DFT results

Task: estimate the DFT (PBEsol) result for MoPb<sub>2</sub> [I4/mcm].
Answer: elastic Debye temperature 265.1 K

Task: estimate the hybrid DFT (HSE06) result for Hf<sub>2</sub>ZrIn<sub>3</sub> [Cmmm].
Answer: elastic Debye temperature 296.2 K

Task: estimate the hybrid DFT (HSE06) result for CsAuCuTe<sub>2</sub> [Cmme] (remark: doubtful: it relaxed to a cell whose proportions differ from the given one's by over 8%).
Answer: elastic Debye temperature 106.8 K

Task: estimate the DFT (PBEsol) result for La<sub>2</sub>ZnSi [Fm-3m].
Answer: elastic Debye temperature 243.0 K

Task: estimate the DFT (PBEsol) result for ScBSe<sub>3</sub> [R-3c].
Answer: elastic Debye temperature 300.8 K

Task: estimate the DFT (PBEsol) result for TiPt5 [Cmmm].
Answer: elastic Debye temperature 318.9 K

Task: estimate the DFT (LDA) result for Sc2SnSe [R-3m].
Answer: elastic Debye temperature 226.0 K

Task: estimate the DFT (PBEsol) result for Pt5ZnAl2 [Cmmm].
Answer: elastic Debye temperature 336.6 K

Q: What does DFT (PBEsol) give for TiRu2IrAl2 [Cmmm]?
A: The elastic Debye temperature is 482.9 K.

Q: What does DFT (PBEsol) give for Pt2SeS [Fmmm]?
A: The elastic Debye temperature is 200.7 K.

Q: What does GAM give for Be<sub>2</sub>STe [I-42d]?
A: The elastic Debye temperature is 438.9 K.

Q: What does HSEsol give for L10 TaIr?
A: The elastic Debye temperature is 336.4 K.